Simulation summary

alpha-quartz SiO₂, Oᵢ–Hf_Si center, charge 0, atom: Hf with 5 O at 1.92 to 2.14 Å, part of the defect by HSE06 ΔSCF on r2SCAN geometries (remark: such values missed their lab check, which had only other elements; the frozen core may make Hf's shifts 10 to 20% too large) → Hf 4f XPS chemical shift vs. Hf on the Si site (q = 0) 0.17 eV
*CH₃C(CH)NCHC → *CH₃C(CH)N + *CHC on the Si-terminated (111) facet of CoSi₂ by rev-vdW-DF2 → carbon-nitrogen distance in the activated complex (bond being broken) 2.53 Å, imaginary frequency of the transition state (magnitude, rigid slab) 70 1/cm, q_ads(TS), net Bader charge -2.26 e, zero-point energy contribution to the forward activation barrier -0.11 eV
AlSc (space group #221), Oᵢ center by DFT-PBEsol (remark: not checked against measurements) → formation energy above that of the most favorable O site, at the Sc-rich extreme where the formation energy of a native defect falls to zero 0.00 eV, formation energy above that of the most favorable O site, at the Al-rich extreme where the formation energy of a native defect falls to zero 0.00 eV, formation energy relative to the most stable O site, at the midpoint of the chemical potential range 0.00 eV
near-interface Si dangling bond with three Si back-bonds at HfO₂/Si(001), 0.6 Å into the Si from interface 1, the upper (001) face of Si against HfO2, total charge 0, reaction: Si-H → H in one of that atom's back bonds by DFT-r2SCAN (remark: one path at one site in one model; the same calculation in HSE06 missed its lab check) → Ea (forward) 1.41 eV, Ea,rev 0.09 eV, energy difference between final and initial states, E_f − Ei 1.32 eV
gas-phase reaction Sn(nPr)4 → Sn(nPr)3 + nPr by a collision-limit estimate on PBE0-D3(BJ) (remark: not checked against measurements) → log10 of the upper limit to the high-pressure-limit rate constant (s⁻¹) at 200 °C -7.7, log10 of the upper limit to the high-pressure-limit rate constant (s⁻¹) at 300 °C -2.5, log10 of the upper limit to the high-pressure-limit rate constant (s⁻¹) at 400 °C 1.1
reaction Ta(N(CH3)2)2(NH3)* → Ta(N(CH3)2)2(NH2)* + H* on N-terminated ε-TaN(10-11) by rev-vdW-DF2 (remark: this method missed its lab check) → activation energy (Ea) relative to the adsorbed reactant state 0.66 eV
SiF3 adsorbed on Si-terminated tetragonal WSi2(112) by r2SCAN+rVV10//rev-vdW-DF2 (remark: the same calculation in rev-vdW-DF2 missed its lab check) → formation energy referenced to gas-phase HF, SiH₄ and H₂ -4.99 eV
freestanding anatase (I41/amd) TiO₂ (112) slab with 6 cation layers, with 3 adsorbed HF per face in a 29 Å² surface unit cell by r2SCAN+rVV10 (remark: not checked against measurements) → mean d(cation–F) for 1-coordinate F at the surface 1.80 Å, mean Bader charge on surface fluorine atoms coordinated to 1 cation -0.65 e, average bond length d_avg of surface F coordinated to 2 metal atoms 2.00 Å, average Bader charge on surface F atoms bonded to 2 cations -0.71 e, average bond length d_avg of surface O coordinated to 3 metal atoms 1.96 Å, average Bader charge on surface O atoms bonded to 3 cations -1.17 e
surface reaction Al(CH₃)ClF_ads → AlClF_ads + CH₃_ads at the Al/Ir-terminated (110) surface of IrAl by harmonic transition-state theory on optB88-vdW//rev-vdW-DF2 (remark: the same calculation in rev-vdW-DF2 missed its lab check on barriers; an earlier saddle may be higher) → base-10 logarithm of the forward reaction rate constant in s⁻¹ at 200 °C 8.5, base-10 logarithm of the forward reaction rate constant in s⁻¹ at 300 °C 9.2, base-10 logarithm of the forward reaction rate constant in s⁻¹ at 400 °C 9.8, common logarithm of the rate constant of the back reaction in s⁻¹ per site, at 300 °C and unit coverages 8.0, log10 of the reaction probability per gas-surface collision at 300 °C 0.0
hydroxylated hexagonal La2O3(0001), with 10.0 OH per nm², full inhibitor layer of (dimethylamino)trimethylsilane (bound by SiMe3(NMe2) + H* → SiC3H9* + C2H7N), 1.20 nm² cell, 2.5 molecules per nm² by HSE06-D3(BJ)//r2SCAN+rVV10 (remark: r2SCAN+rVV10 missed its lab check on layers' densities and losses; the slab has a lower form; this layer may not form) → total reaction energy of the layer divided by its number of molecules -1.36 eV, reaction energy for refilling the vacancy left by the most weakly bound molecule -1.39 eV
Rh2As (space group Fm-3m), r2SCAN structure by DFT-r2SCAN → specific Sharvin conductance, (001) plane 0.749 ×10¹⁵ S/m², specific Sharvin conductance, (110) plane 0.712 ×10¹⁵ S/m², specific Sharvin conductance, (111) plane 0.725 ×10¹⁵ S/m²
In at the (10-12)[1-210] symmetric tilt grain boundary in hcp Ru, substituting on the most compressed Ru site, one solute atom per 0.69 nm² by DFT-r2SCAN (remark: this method missed its lab check) → segregation energy from substitutional solution in bulk ruthenium (negative when the solute is bound) -0.01 eV